First-principles data

| Formula | System | Theory | Remark | Result |
|---|---|---|---|---|
| the reaction Al(iPr-amd)I2* → Al(iPr-amd)I* + I* on Al/Cu-terminated η2-CuAl(001) (axes b < c < a) | iPr-amd: N,N'-diisopropylacetamidinate | optB88-vdW//rev-vdW-DF2 | the same calculation in rev-vdW-DF2 missed its lab check; no saddle, as the path falls straight to the products | forward barrier on the proposed reaction coordinate, measured from the adsorbed reactant 0.03 eV; Ea,app along the proposed path (gas-phase reactant as reference) -2.13 eV |
| AlH3(N(CH3)3)* dissociation to AlH3* and N(CH3)3* on a molybdenum (110) surface precovered with 5.3 I nm⁻² | 1.12 nm² cell | rev-vdW-DF2 | this method missed its lab check on clean surfaces' barriers; it may split as it lands; the layer rearranges into a higher form than its reference, and a lower one may exist; no saddle, and the path may rise further | forward barrier on the proposed reaction coordinate, measured from the adsorbed reactant 1.58 eV |